polar orthorhombic (Pca21) Hf0.5Zr0.5O2 with Ga on 12.5% of the cation sites and compensating vacancies on 3.12% of the O sites (clamped to the polar phase's (111) plane at -2% biaxial strain, in its own lowest orientation, one quasi-random Hf14Zr14Ga4O62 cell) was studied in HSE06 on r2SCAN+rVV10 geometries (remark: not checked against measurements; the monoclinic phase is strongly distorted; the best-oriented polar phase is strongly distorted), where its energy with respect to the monoclinic-phase film equals 31.6 meV per formula unit.